Calculations on neutral antisite tin on the chromium sublattice (SnCr) in CrSnO₂ [P6₃/mmc] (32-atom supercell) with r2SCAN yield a density of states within about 0.4 eV of the Fermi level of 0.116 states/eV per atom, a spin polarisation near the Fermi level of 3.98 %, a net spin moment of the cell of 20.86 μB and a largest spin moment on one atom of 2.621 μB.